With HSE06, we obtain for CdMgTeSe (space group Cc, #9) a calculated energy gap of 2.34 eV.